BaSrSn2N4 (space group I-4)
functional: WC
remark: doubtful: it includes the strain energy of another functional's geometry
alloy formation enthalpy from the I4̄2d parent compounds BaSnN₂ and SrSnN₂: 9.995 meV/atom